DFT results

(10-10) facet of LaCl3, ligand transfer Cl* + Hacac → acac* + HCl, which hands acac to a top La atom (originally bonded to 8 Cl), 1.96 nm² cell / r2SCAN+rVV10 / Bader charge of the reacting Cl atom at the transition state -0.42 e / Bader charge of the reacting H atom at the transition state 0.39 e / Bader charge of the reacting O atom at the transition state -1.26 e